Simulation summary

Compound & Space group & Theory & Remark & ΔE$_f$ [eV per atom] \\
\hline
LaUW2B8 & Amm2 & PBEsol & - & -0.48 \\
Ge$_9$C & #8 & PBEsol & - & 0.21 \\
SnSc$_5$Te$_5$ & #12 & r²SCAN+SOC & doubtful: it includes the strain energy of another functional's geometry & -1.30 \\
ScAgGa & P-62m & HSE06 & doubtful: it includes the strain energy of another functional's geometry & -0.44 \\
Ni$_2$Pd$_3$Fe$_3$Mn$_2$ & #99 & HSE06 & not the ground state; doubtful: it includes the strain energy of another functional's geometry & -0.30 \\
HfScGe2Sb2 & Imma & PET-OMAD-S (machine-learned potential) & - & -0.58 \\
PtCaO$_3$ & #182 & RPA@r²SCAN & - & -1.65 \\
Sn$_5$GaMg$_4$ & #123 & LDA & doubtful: it includes the strain energy of another functional's geometry & -0.03 \\